Computed values

formula; system; theory; remark; result
a free-standing (001) film of 6 cation layers cut from polar orthorhombic (Pca21) HfO2; polar axis c, 1×2 cell, with 1 × (F⁻ added on the positive face and O replaced by F on the negative face) per 52 Å² cell; r2SCAN+rVV10; not checked against measurements; "mean bond length of F bound to 2 cations (at the polarization's positive face) 2.11 Å; mean Bader charge of F bound to 2 cations (at the polarization's positive face) -0.74 e; mean bond length of O bound to 2 cations (at the polarization's positive face) 1.96 Å; mean Bader charge of O bound to 2 cations (at the polarization's positive face) -1.23 e; mean bond length of O bound to 3 cations (at the polarization's positive face) 2.09 Å; mean Bader charge of O bound to 3 cations (at the polarization's positive face) -1.33 e"
a free-standing (110) film of 8 cation layers cut from tetragonal (P42/nmc) Hf0.5Zr0.5O2; indexed on a 3.6 × 3.6 × 5.2 Å cell, Hf and Zr in alternate planes, with 2 × (O replaced by 2 F) on each face per 26 Å² cell; r2SCAN+rVV10; "not checked against measurements; it may have no barrier to the lower form; only metastable"; "mean bond length of F bound to 2 cations (at the face with the lower vacuum level) 2.11 Å; mean Bader charge of F bound to 2 cations (at the face with the lower vacuum level) -0.74 e; mean bond length of O bound to 3 cations (at the face with the lower vacuum level) 2.10 Å; mean Bader charge of O bound to 3 cations (at the face with the lower vacuum level) -1.32 e"
a free-standing (001) film of 6 cation layers cut from polar orthorhombic (Pca21) ZrO2; polar axis c, with 2 HF taken up on each face per 27 Å² cell, faces named by its polarization as cut; r2SCAN+rVV10; "not checked against measurements; the film left that phase as it relaxed, and what it became depends on the search"; "mean bond length of F bound to 2 cations (at the polarization's positive face) 2.16 Å; mean Bader charge of F bound to 2 cations (at the polarization's positive face) -0.79 e; mean bond length of O bound to 3 cations (at the polarization's positive face) 2.08 Å; mean Bader charge of O bound to 3 cations (at the polarization's positive face) -1.29 e; mean bond length of OH bound to 2 cations (at the polarization's positive face) 2.16 Å; mean Bader charge of OH bound to 2 cations (at the polarization's positive face) -0.65 e"
unsupported (0001) nanosheet of 4 cation layers taken from the wurtzite polymorph of GaN (P6_3mc); 2×2 cell (35 Å²), adsorbed ion pairs at 3 per cell, F⁻ on the positive face, H⁺ on the negative face; r2SCAN+rVV10; not checked against measurements; "mean bond length of F bound to 2 cations (at the polarization's positive face) 2.10 Å; mean Bader charge of F bound to 2 cations (at the polarization's positive face) -0.77 e; mean bond length of N bound to 4 cations (at the polarization's positive face) 1.95 Å; mean Bader charge of N bound to 4 cations (at the polarization's positive face) -1.58 e"